Simulation summary

cluster of 6 silver atoms on the tungsten (110) surface with half a monolayer of oxygen ordered (2×1) in threefold hollow sites, lowest-energy 2D structure, lying flat | r2SCAN+rVV10 (remark: the flat form isn't level) | minimum Ag–Ag distance within the cluster 2.74 Å | shortest adsorbate–O(surface) distance 2.53 Å | sum of the Bader charges of the cluster atoms -0.14 e | net spin magnetization of the cluster by Hirshfeld partitioning 0.0 μB | E_adh (vs. isolated cluster at its as-adsorbed geometry, positive if bound) 8.44 eV
a 3-atom Ag cluster on bare RuAl(110), lowest heaped or upright form | GGA-PBEsol | minimum Ag–Ag distance within the cluster 2.64 Å | shortest adsorbate–Ru(surface) distance 2.65 Å | sum of the Bader charges of the cluster atoms -0.21 e | net spin magnetization of the cluster by Hirshfeld partitioning 0.0 μB | E_adh (vs. isolated cluster at its as-adsorbed geometry, positive if bound) 4.68 eV